formula  symmetry  case  theory  result
Au  Fm-3m  interstitial Cl at the 1/2⟨110⟩ 60° dislocation, Burgers vector 1/2⟨110⟩, line along ⟨110⟩, glide plane (111), one defect per 8.7 Å of line  DFT (PBEsol)  distance from Cl to its nearest atom (in the bulk) 2.34 Å; Löwdin charge of Cl (in the bulk) -0.27 e
solid Hf(C9H16NO2)2(NEt2)2 (C9H16NO2 has SMILES COCCCN=C(C)C=C(C)[O-])  -  molecular crystal, space group C2/c, Z = 2 in the primitive cell, hypothetical structure based on the Zr analogue  rev-vdW-DF2  density 1.441 g/cm³; lattice constant along the unique axis 9.682 Å